formula & space group & theory & result \\
\hline
K$_{2}$(AsF$_{6}$)F & No. 63 & r2SCAN & heat of formation -2.61 eV per atom \\
CuZn$_{2}$Ti$_{2}$F$_{14}$ & No. 4 & r2SCAN+U & volumetric mass density 3.88 g cm⁻³ \\
NaLiMg$_{2}$N$_{2}$ & No. 11 & r2SCAN & volumetric mass density 2.31 g cm⁻³; cohesive energy 3.19 eV per atom \\
Cs2HgSnPo4 & I-42m & r2SCAN+rVV10 & net magnetization 0.00 μ_B/atom \\
BaNb5O8 & P4/m & r2SCAN & heat of formation -2.72 eV per atom \\
Hf$_{2}$GeO$_{6}$ & No. 2 & r2SCAN & heat of formation -3.11 eV per atom \\
TlBiO$_{2}$ & No. 81 & r2SCAN+rVV10 & V/N 19.4 A^3/atom \\
lanthanum scandium oxide & No. 161 & diffusion Monte Carlo on cohesion (with LDA's fixed nodes) & atomisation energy per atom calculated with diffusion QMC 7.12 eV per atom \\